Calculated properties

LDA gives the (100) surface of WMo (P4/nmm) (4.4 Å film) an electron work function of 5.00 eV.
PBEsol gives the YCu4Zn2(1 0 1) surface (I4/mmm, No. 139) (11.6-Å-thick slab) an electron work function of 4.65 eV.
WC predicts that the Mg2YAu2(1 0 0) surface (I4/mmm, No. 139) (6.1-Å-thick slab) has an electron work function of 3.17 eV.
HISS predicts that the TaRuCoGa(1 1 0) surface (F-43m, No. 216) (4.3-Å-thick slab) (remark: doubtful) has an electron work function of 4.33 eV.